DFT results

According to MS1, a two-dimensional (2D) nanosheet of NbSe2Br2 (space group C2/m) (2 layers) has an average electron effective mass of 2.40 mₑ.
According to GGA-PBEsol, Mg2Cd2SSe3 (space group Cm) has an average electron effective mass of 0.14 mₑ.